Computed values

Compound; Space group; System; Theory; Result
BaMg2AgSi; I4mm; -; PBEsol; "electronic DOS in a window of about ±0.2 eV centered on the Fermi energy 0.440 states/eV per atom; Hill shear modulus 26.99 GPa; aggregate Young's modulus Y (VRH) 68.25 GPa; C11 89.56 GPa; C12 19.98 GPa; C13 35.78 GPa"
NiSe2; -; Br substituting for Se in a sheet, 5.56% Br; HSE06; electron affinity (EA) 5.20 eV